- bare m-HfO2(001) surface, N atom (bonded to N, and to O and Hf of the surface) of intact adsorbed N2O, adsorption density 0.95 nm⁻²: r2SCAN ΔSCF on r2SCAN+rVV10 geometries (remark: not checked against measurements; the surface is metastable, as it has a lower form; less sure, as electrons probably drifted into a level that the hole pulls down) core-level N 1s binding-energy shift (relative to N bonded to N in gaseous N2O) -1.51 eV, final-state (screening) part of the N 1s shift (relative to N bonded to N in gaseous N2O) -2.87 eV